DFT results

Fe5Rh [P-3m1], neutral Rh vacancy, 36-atom cell by PBEsol → mean radial shift ⟨Δr⟩ of the defect's first neighbours (negative if inward) -0.124 Å, maximum change in position of a host atom 0.124 Å
Ca$_{6}$NbO$_{8}$ [I4/mmm], neutral Nb self-interstitial (Nb$_\text{i}$), cell size N$_{atoms}$ = 30 by MS1 → density of states within about 0.4 eV of the Fermi energy 0.308 states/eV per atom